DFT results

1. MoSiN3H (R3m): the RPA on parting layers (on PBEsol's orbitals, with r2SCAN+rVV10's spacing and relaxation) exfoliation energy by the RPA 28.1 meV/Å²
2. GaSiTe (P63mc): the RPA on parting layers (on PBEsol's orbitals, with r2SCAN+D4's spacing and relaxation) exfoliation energy by the RPA 14.0 meV/Å²
3. FeSn2(CN)6 (P-3): the RPA on parting layers (on PBEsol's orbitals, with r2SCAN+rVV10's spacing and relaxation) exfoliation energy by the RPA 21.3 meV/Å²
4. 2H-molybdenum disulphide (P63/mmc): the RPA on parting layers (on PBEsol's orbitals, with r2SCAN+rVV10's spacing and relaxation) exfoliation energy by the RPA 21.7 meV/Å²
5. Na2H4TeO6 (C2/m): the RPA on parting layers (on PBEsol's orbitals, with r2SCAN+rVV10's spacing and relaxation) exfoliation energy by the RPA 37.6 meV/Å²
6. Na2MoO2F4·H2O (P212121): the RPA on parting layers (on PBEsol's orbitals, with r2SCAN+rVV10's spacing and relaxation) exfoliation energy by the RPA 14.9 meV/Å²
7. tetradymite (Bi2Te2S): the RPA on parting layers (on PBEsol's orbitals, with rev-vdW-DF2's spacing and relaxation) exfoliation energy by the RPA 18.2 meV/Å²
8. TlCoO2(OH)2 (Pc): the RPA on parting layers (on PBEsol's orbitals, with r2SCAN+rVV10's spacing and relaxation) exfoliation energy by the RPA 59.5 meV/Å²